compound	space group	theory	result
FeCl4	Cmmm	r2SCAN+U+rVV10	⟨V_Bader⟩(Fe) 8.9 Å3; ⟨V_Bader⟩(Cl) 26.1 Å3
BiCaIn6	Cmmm, No. 65	r2SCAN	⟨V_Bader⟩(Ca) 15.4 Å3; ⟨V_Bader⟩(In) 28.6 Å3; ⟨V_Bader⟩(Bi) 33.4 Å3
As2GeO7	P-1, No. 2	r2SCAN	⟨V_Bader⟩(Ge) 5.8 Å3; ⟨V_Bader⟩(As) 7.6 Å3; ⟨V_Bader⟩(O) 14.8 Å3
As2BiS3Sc6	C2/m, No. 12	r2SCAN	⟨V_Bader⟩(Sc) 11.2 Å3; ⟨V_Bader⟩(Bi) 34.9 Å3; ⟨V_Bader⟩(As) 29.8 Å3; ⟨V_Bader⟩(S) 26.6 Å3